First-principles data

DFT-PBEsol predicts that WSe3 (Pm-3m) has a density of states within about 0.2 eV of the Fermi energy of 0.731 states/eV per atom.